| compound | case | theory | remark | result |
|---|---|---|---|---|
| OH-terminated α-cristobalite SiO2(101) with 4.9 single Si-OH groups per nm² | band of the bend of OH bonded to Si (mixed with the Si-O stretch of OH bonded to Si; the lower in wavenumber of 2 such; one mode per cell) at the reacting site before the step Hf-O-H* + AlMe3 → Hf-O-AlMe2* + CH4 (earlier: HfCl4 binds at O-H and loses Cl as HCl, then H2O replaces the grafted group's Cl with OH, releasing HCl (three times)), 1.6 nm² cell | GGA-PBEsol | such values missed their lab check in r2SCAN+rVV10 | harmonic vibrational wavenumber ν̃ 991 cm⁻¹ |
| (0001) face of beta-Si3N4 carrying 6.0 NH2 sites and 6.0 NH sites per nm² | band of the wag of BH2 bonded to B and N (mixed with the twist of BH2 bonded to B and N; the higher in wavenumber of 2 such; one mode per cell) at the reacting site after the step N-H* + B2H6 → N-B2H5* + H2, 1.5 nm² cell | rev-vdW-DF2 | such values missed their lab check in r2SCAN+rVV10; the product may have lower forms | harmonic vibrational wavenumber ν̃ 1063 cm⁻¹ |
| amorphous InGaZnO4 with 6.9 OH per nm² | band of the C-C stretch of CH3 bonded to C (one mode per cell) at the reacting site before the step O-H* + O-ZnEt* → (O)2Zn* + C2H6 (earlier: ZnEt2 binds at O-H and loses Et as C2H6), 1.2 nm² cell | GGA-PBEsol | such values missed their lab check in r2SCAN+rVV10; one small patch, and a learned potential made the glass | harmonic vibrational wavenumber ν̃ 1015 cm⁻¹ |
| otherwise H-saturated Si(110) surface | band of the antisymmetric Ge-H stretch of GeH3 bonded to Ge (2 modes per cell) at the reacting site after the step GeH4(g) → GeH3* + H* (at two bonded surface atoms (bare Ge and bare Ge)), 1.3 nm² cell | rev-vdW-DF2 | the product may have lower forms | mean harmonic wavenumber weighted by IR intensity 2073 cm⁻¹ |